Computed values

Within DFT-LDA, a rutile cell of 16 TiO2 formula units in which 2 Ga and 1 W occupy Ti sites (lowest arrangement found, stress-free, space group Fmm2, the ideal rutile cell's axes a ≤ b) (remark: not checked against measurements) is found to have a unit cell parameter a of 4.559 angstrom, a cell length b of 4.559 angstrom, a lattice parameter c of 2.923 angstrom, a unit-cell volume per formula unit (V/Z) of 30.37 Å³ and a largest cell-angle deviation Δθ_max from 90° of 0.3 degrees.